| compound | case | theory | remark | surface stress f_xx (x along the 7.29 Å cell edge, tensile > 0) [N/m] | surface stress perpendicular to the 7.29 Å cell edge (tensile positive) [N/m] | absolute off-diagonal component of the surface stress tensor, with one axis along the 7.29 Å cell edge [N/m] |
|---|---|---|---|---|---|---|
| antipolar Pbca Hf₀.₅Zr₀.₅O₂ (211) slab in vacuum (5 cation layers) | Miller indices referred to a 10.0 × 5.2 × 5.1 Å cell, alternating Hf and Zr planes, 4 O each replaced by 2 F per surface per 90 Å² cell | r2SCAN+rVV10 | not checked against measurements | 2.80 | 1.46 | 0.96 |